a-InGaO (In:Ga = 1:5), Ga atom (bonded to 5 O; to 4 O without the defect; 3.03 Å from the defect) at an O vacancy holding one H (charge +1; as H on metal; the missing O was bonded to 1 In and 2 Ga; nearest metals Ga at 1.8 Å, In at 2.3 Å, Ga at 3.0 Å, Ga at 3.6 Å and Ga at 3.7 Å)
functional: r²SCAN
remark: such values missed their lab check; a learned potential made the glass; includes a lasting rearrangement of the glass
C_Q(⁷¹Ga): -25.9 MHz
ηQ: 0.48

amorphous In-Ga oxide (In:Ga = 1:2), Ga atom (bonded to 4 O; 3.69 Å from the defect) at an O vacancy (charge +2; the missing O was bonded to 1 In and 2 Ga; nearest metals Ga at 2.1 Å, Ga at 2.2 Å, In at 2.9 Å, In at 3.3 Å and Ga at 3.4 Å)
functional: LAK on r2SCAN geometries
remark: such values missed their lab check; a learned potential made the glass
C_Q(⁷¹Ga): 16.0 MHz

non-crystalline In–Ga–Zn oxide with [In]:[Ga]:[Zn] = 1:3:2, Ga atom (bonded to 4 O; to 5 O without the defect; 2.38 Å from the defect) at an O vacancy holding one H (charge -1; as H on metal; the missing O was bonded to 2 Ga and 2 Zn; nearest metals Ga at 1.8 Å, Zn at 2.2 Å, Ga at 2.4 Å, Zn at 3.3 Å and Ga at 3.6 Å)
functional: r²SCAN
remark: such values missed their lab check; a learned potential made the glass; metals trap two of the electrons, and in HSE06 such forms are almost never as stable as charge +1
C_Q(⁷¹Ga): 21.4 MHz
ηQ: 0.06

non-crystalline In–Ga–Zn oxide with [In]:[Ga]:[Zn] = 1:3:6, Ga atom (bonded to 4 O; 3.28 Å from the defect) at an O vacancy with one H 2.9 Å away (charge -1; as H on metal; the missing O was bonded to 1 Ga and 2 Zn; the metals nearest to the vacant site are Ga at 1.5 Å, Zn at 1.7 Å, Zn at 1.8 Å, Zn at 2.7 Å and Ga at 3.3 Å)
functional: r²SCAN
remark: such values missed their lab check; a learned potential made the glass; metals trap two of the electrons, and in HSE06 such forms are almost never as stable as charge +1
C_Q(⁷¹Ga): 26.2 MHz
ηQ: 0.30